## a regular Si-Si bond with added 2 H near the interface of SiO2 on Si0.75Ge0.25(001) strained to Si, 1.5 Å into the Si0.75Ge0.25 from interface 1
HSE06 results
remark: one site in one model
net spin moment (charge state +1): 1 μB
largest Hirshfeld spin of one atom, on Ge (charge state +1): 0.50 μB

## Ti3SiC2 (P63/mmc), H_{i}, another low site, H next to 3 Ti and 3 Si and 1 C, 2.03 Å from the nearest ideal Si site
RPBE on rescaled r²SCAN geometries results
remark: not checked against measurements
relative energy (above r2SCAN's most stable site, which has H next to 2 Ti and 3 Si; without zero-point energy): 0.07 eV

## non-crystalline ZrF4, ligand transfer F* + AlCl(CH3)2 → Cl* + AlF(CH3)2, which hands Cl to a top Zr atom (originally bonded to 6 F), 1.39 nm² cell
RPBE//r²SCAN+rVV10 results
remark: r2SCAN+rVV10 missed its lab check on barriers; a higher saddle may lie on the way; a lower path may exist; one site of one small amorphous model
activation barrier (from the adsorbed state): 0.21 eV
transition-state energy (relative to the separated reactants): 0.03 eV
reverse barrier (from the adsorbed products): 0.24 eV

## Zr_Se defect in a free-standing 2H-WSe2 monolayer
dielectric-dependent range-separated hybrid r²SCAN results
remark: such values missed their lab check
transition level above valence band (+1/0): 0.42 eV
transition level below conduction band (+1/0): 2.16 eV
transition level relative to the vacuum level (+1/0): -5.35 eV

## Si(100) slab with I surface coverage of 6.8 atoms per square nanometre, built from the bare p(2×2) surface with buckled dimers, reaction 1/2 I2(g) → I(surface), 1.18 nm² cell
(RPA+rSE)@PBEsol//r²SCAN+rVV10 results
remark: r2SCAN+rVV10 missed its lab check on metals
mean reaction energy (from zero up to this coverage): -1.89 eV

## a single Al adatom at a B step (with a triangular microfacet), with Ti in every second site of its edge, of Al(111)
RPBE results
remark: the same calculation in r2SCAN+rVV10 missed its lab check on metal adatoms; the slab's magnetism may be an artefact; the added element's arrangement is assumed
adsorption energy at the step's foot, from the free atom (negative if bound): -3.166 eV

## ordered In0.5Al0.5P (P-4m2), Ba_{In}
DD-RSH-CAM results
distance from the Ba atom to its nearest neighbour, P (charge +1): 2.90 Å
displacement of the Ba atom from the lattice site (charge +1): 0.91 Å
distance from the Ba atom to its nearest neighbour, P (charge 0): 2.87 Å
displacement of the Ba atom from the lattice site (charge 0): 0.70 Å
distance from the Ba atom to its nearest neighbour, P (charge -1): 2.89 Å
displacement of the Ba atom from the lattice site (charge -1): 0.35 Å

## C (Fd-3m), nearest-neighbor V_{C}–V_{C} pair, charge -1, spin 1/2, about Cs symmetry, nucleus: C with 4 C at 1.54 to 1.55 Å, 5.3 Å from the atom with the most spin, mean of 2 alike
r²SCAN on HSE06 geometries results
remark: may be spin-contaminated
net spin on the atom (in its Voronoi cell): -0.031 electrons

## OH⁻-induced splitting of Si(OSiH3)F2-OSiH3 (SiO2 model cluster) at its Si–O bond under aqueous conditions, 4 further explicit waters, etchant at 1 mol/L, associative path
r²SCAN-D4/SMD//B3LYP-D4 results
remark: this method missed its lab check
Gibbs energy barrier at 25 °C (largest rise from the reactants or any minimum reached first): 57.1 kJ/mol
log10 of the Eyring rate per bond in s⁻¹ (25 °C, 1 mol/L of etchant): 2.8

## rutile TiO2 (P42/mnm), Tc on Ti's site, charge -1, spin 1, about D2h symmetry, nucleus: Ti with 6 O at 1.93 to 1.99 Å, 3.58 Å from the atom with the most spin, mean of 4 alike
PBEsol on HSE06 geometries results
net spin on the atom (in its Voronoi cell): 0.034 electrons

## (100) surface of Si0.5Ge0.5 in the 2×1 reconstruction with one Cl at each end of every dimer, etch step (*Ge)GeCl3 + *Si-Cl → *Ge-*Si + GeCl4(g), where the two that stay were already bonded before the step (GeCl4 leaving, with a neighbour's Cl; once the site has reacted with 2 HCl), at the Ge that starts bonded to Cl at 2.15, Cl at 2.15, Cl at 2.16 and Ge at 2.49 Å, whose 2.49 Å bond breaks, 1.22 nm² cell
transition-state theory on r²SCAN+rVV10 results
remark: this method missed its lab check on barriers; includes the strain of a crowded layer; one random arrangement of the alloy; the products lie above the transition state
log10 of the rate constant of crossing the barrier in s⁻¹ (25 °C): -12.9
log10 of the rate constant of crossing the barrier in s⁻¹ (250 °C): -1.3
log10 of the rate constant of crossing the barrier in s⁻¹ (600 °C): 4.9

## the aqueous cleavage of the Si-O bond of Si(OH)3-OSi(CH3)3 (a cluster model of a silylated oxide or low-k film) by HF2⁻, 3 further explicit waters, etchant at 1 mol/L, associative path
r²SCAN-D4/SMD//B3LYP-D4 results
remark: this method missed its lab check
Gibbs energy of the reactant complex relative to the separated reactants (25 °C): -0.2 kJ/mol
Gibbs energy of the first transition state relative to the separated reactants (Si-F forms and H transfer, 25 °C): 86.3 kJ/mol
Gibbs energy of the intermediate relative to the separated reactants (adduct, 25 °C): 37.8 kJ/mol
Gibbs energy of the product complex relative to the separated reactants (25 °C): -2.4 kJ/mol

## HCl* → Cl* + H* on Si-terminated IrSi(011) (b < a < c setting) with 10.2 P/nm² preadsorbed, 1.57 nm² cell
harmonic transition-state theory on r²SCAN+rVV10//rev-vdW-DF2 results
remark: the same calculation in rev-vdW-DF2 missed its lab check on clean surfaces' barriers; the surface itself rearranges
log10 of the forward rate constant in s⁻¹ (200 °C): 6.5
log10 of the forward rate constant in s⁻¹ (300 °C): 7.5
log10 of the forward rate constant in s⁻¹ (400 °C): 8.2
log10 of the reaction probability per collision from the gas (300 °C): -4.6

## Cl lattice diffusion in face-centred cubic Au
PBEsol results
remark: the same calculation in r2SCAN missed its lab check
activation energy including any defect formation: 0.88 eV

## solid Ir(C8H13O3)3 (C8H13O3 has SMILES CC([O-])=CC(=O)OC(C)(C)C), molecular crystal, space group P21/c, 4 formula units per primitive cell, hypothetical packing copied from the Fe analogue
rev-vdW-DF2 results
remark: this method missed its lab check on differences between like compounds; this functional's sublimation energies depend on the pseudopotentials
static sublimation energy (no vibrations): 160.7 kJ/mol
sublimation enthalpy at 298 K (estimated as the static energy minus 2RT): 155.7 kJ/mol
energy to separate the crystal into unrelaxed molecules: 173.5 kJ/mol
energy change of a free molecule on relaxing from its shape in the crystal: -12.9 kJ/mol

## amorphous InGaZnO4 (a-InGaZnO4), O atom (neighbours Ga at 1.91 Å (which has 4 O), In at 2.13 Å (3 O), In at 2.20 Å (5 O); 2.96 Å from the defect) at an O vacancy holding one H (charge 0; as H on metal; the missing O was bonded to 3 In and 1 Zn; nearest metals Zn at 1.8 Å, In at 2.2 Å, In at 2.4 Å, In at 2.4 Å and Ga at 3.7 Å)
HSE06 on r²SCAN geometries results
remark: a learned potential made the glass; it may ionize in a larger cell; this form is never the stable one in HSE06
net s spin on the atom (in its PAW sphere): 0.006 electrons
net p spin on the atom (in its PAW sphere): 0.075 electrons